We ran PBEsol on LuCoIrGe2 (lutetium cobalt iridium germanide) (I-4m2) (biaxially strained by -1.5% in the (001) plane) and found that its V/N is 16 Å^3/atom.